RPBE predicts that the (001) facet of GeAsSe (Pnna, No. 52) (remark: on (001), nearest to As) has a dissociative adsorption barrier of gas-phase CO₂ (RPBE) of 3.368 eV, a RPBE energy of CO₂ fragments coadsorbed on neighboring sites of 2.61 eV and a CO₂ dissociation TS energy (RPBE) of 3.37 eV.
RPBE predicts that the (111) facet of L12 AlNi₃ (remark: on (111), C next to Ni, O to Al and Ni) has a dissociative adsorption barrier of gas-phase CO₂ (RPBE) of 0.701 eV, a RPBE energy of CO₂ fragments coadsorbed on neighboring sites of -0.36 eV and a CO₂ dissociation TS energy (RPBE) of 0.70 eV.